compound & space group & case & theory & remark & E_surf [J m⁻²] \\
\hline
orthorhombic In2NAs & Pmc2_1 & (110) face, 13.5 Å thick film & HSE06 & doubtful: it includes the strain energy of another functional's geometry & 0.5 \\